First-principles data

CaAlH5 (space group P21/c)
functional: HSE
theoretical band gap: 3.62 eV

ScB3O6 (space group C2)
functional: HSE
theoretical band gap: 6.21 eV

Ag3PuI2Cl6 (space group C2/m)
functional: r2SCAN+rVV10
theoretical band gap: 0.00 eV

Ni2Rh9Pt (space group P4/mmm)
functional: r²SCAN
theoretical band gap: 0.00 eV

Cs2MoI6 (space group Fm-3m)
functional: r2SCAN+U+rVV10
theoretical band gap: 0.00 eV

ZnSb (space group P21/c)
functional: r2SCAN+rVV10
theoretical band gap: 0.22 eV
experiment: ZnSb (orthorhombic, Pbca): band gap = 0.5 eV (indirect)

Mg3Au2Ge (space group P4/mmm)
functional: HSE
theoretical band gap: 0.00 eV

LaAuSn (space group P6_3/mmc)
functional: HSE
theoretical band gap: 0.00 eV

SrPd3S4 (space group Pm-3n)
functional: HSE
theoretical band gap: 0.00 eV

Cd2CP2O6Cl2·5H2O (space group P-1)
functional: HSE
theoretical band gap: 5.64 eV

TlTaO3 (space group P-31c)
functional: HSE
theoretical band gap: 2.88 eV

Ho2S3 (space group P21/m)
functional: HSE
remark: 4f levels left out
theoretical band gap: 2.30 eV
experiment: band gap = 2.58 eV (monoclinic)

TaNiPt2 (space group Pmmn)
functional: r²SCAN
theoretical band gap: 0.00 eV

Sr2AgGa3 (space group Fmmm)
functional: r²SCAN
theoretical band gap: 0.00 eV

Cu2MnGaS4 (space group I-42m)
functional: HSE
theoretical band gap: 0.00 eV

Sc(SeH)Se (space group Pmn2_1)
functional: HSE
theoretical band gap: 1.61 eV

CaY4S4 (space group C2/m)
functional: HSE
theoretical band gap: 0.00 eV

C16H15NO3S (space group P-1)
functional: HSE
theoretical band gap: 3.88 eV

Y4MnZn (space group P-1)
functional: r²SCAN
theoretical band gap: 0.00 eV

La2FeAlO6 (space group R-3)
functional: GW (G₀W₀@r2SCAN)
theoretical band gap: 3.36 eV

Ce2Te4O11Cl2 (space group P-1)
functional: HSE
theoretical band gap: 2.80 eV

La2Au4Ga3Al (space group P-4m2)
functional: r²SCAN
theoretical band gap: 0.00 eV

LiPr4Ge4 (space group Pnma)
functional: HSE
remark: 4f levels left out
theoretical band gap: 0.00 eV

La2RhAuCd4 (space group Amm2)
functional: r²SCAN
theoretical band gap: 0.00 eV